DFT results

Calculations on samarium iron nitride (Sm<sub>2</sub>FeN<sub>3</sub>) (No. 71) with r²SCAN yield a minimum Fe–N interatomic distance of 1.86 angstrom and a minimum Sm–N interatomic distance of 2.40 angstrom.

Calculations on RbZnSbBr6 (P312) with r²SCAN+rVV10 yield a minimum Zn–Br interatomic distance of 2.62 angstrom, a minimum Sb–Br interatomic distance of 2.81 angstrom and a minimum Rb–Br interatomic distance of 3.36 angstrom.

Calculations on TiTaMnRh (P4mm) with r²SCAN yield a minimum Ti–Mn interatomic distance of 2.59 angstrom, a minimum Ta–Mn interatomic distance of 2.61 angstrom and a minimum Ti–Rh interatomic distance of 2.68 angstrom.

Calculations on ScNiPtZn intermetallic (No. 216) with r²SCAN yield a minimum Pt–Zn interatomic distance of 2.67 angstrom and a minimum Sc–Ni interatomic distance of 2.67 angstrom.

With r²SCAN+rVV10, we obtain for Cs2Cd3Cl8 (C2/m) a minimum Cd–Cl interatomic distance of 2.60 angstrom and a minimum Cs–Cl interatomic distance of 3.34 angstrom.

Calculations on BaAu<sub>2</sub>SiTe<sub>4</sub> (No. 121) with r²SCAN+rVV10 yield a minimum Si–Te interatomic distance of 2.52 angstrom, a minimum Au–Te interatomic distance of 2.82 angstrom and a minimum Ba–Te interatomic distance of 3.52 angstrom.

Calculations on M'-terbium tantalate with r²SCAN yield a minimum Ta–O interatomic distance of 1.87 angstrom and a minimum Tb–O interatomic distance of 2.30 angstrom.

Calculations on rubidium silver aluminum bromide (RbAgAl<sub>2</sub>Br<sub>8</sub>) (No. 147) with r²SCAN+rVV10 yield a minimum Al–Br interatomic distance of 2.30 angstrom, a minimum Ag–Br interatomic distance of 2.85 angstrom and a minimum Rb–Br interatomic distance of 3.83 angstrom.

With r²SCAN, we obtain for Ba3Zn3In8 (Immm) a minimum Zn–In interatomic distance of 2.85 angstrom, a minimum Ba–Zn interatomic distance of 3.46 angstrom and a minimum Ba–In interatomic distance of 3.51 angstrom.

With r²SCAN, we obtain for In<sub>2</sub>Sn intermetallic (No. 225) a minimum In–Sn interatomic distance of 3.11 angstrom.

With r²SCAN, we obtain for CaNi<sub>6</sub>Cu<sub>6</sub> intermetallic (No. 71) a smallest nickel–nickel separation d<sub>min</sub> of 2.34 angstrom, a smallest copper–copper separation d<sub>min</sub> of 2.39 angstrom, a minimum Ni–Cu interatomic distance of 2.39 angstrom and a minimum Ca–Cu interatomic distance of 2.91 angstrom.

Calculations on Ca<sub>2</sub>ZnIn<sub>8</sub> intermetallic (No. 123) with r²SCAN yield a minimum Zn–In interatomic distance of 2.85 angstrom, a smallest indium–indium separation d<sub>min</sub> of 3.06 angstrom and a minimum Ca–In interatomic distance of 3.26 angstrom.

Calculations on calcium gallium antimonide (Ca<sub>3</sub>Ga<sub>2</sub>Sb<sub>4</sub>) (No. 58) with r²SCAN+rVV10 yield a minimum Ga–Sb interatomic distance of 2.66 angstrom and a minimum Ca–Sb interatomic distance of 3.07 angstrom.

Calculations on rubidium zinc arsenide (RbZn<sub>4</sub>As<sub>3</sub>) (No. 166) with r²SCAN yield a minimum Zn–As interatomic distance of 2.43 angstrom and a minimum Rb–As interatomic distance of 3.48 angstrom.

With r²SCAN, we obtain for Ba2MoO5 (P1) a minimum Mo–O interatomic distance of 1.75 angstrom and a minimum Ba–O interatomic distance of 2.40 angstrom.

With r²SCAN, we obtain for MgCd2UO6 (P21/c) a minimum U–O interatomic distance of 2.07 angstrom, a minimum Mg–O interatomic distance of 2.09 angstrom and a minimum Cd–O interatomic distance of 2.26 angstrom.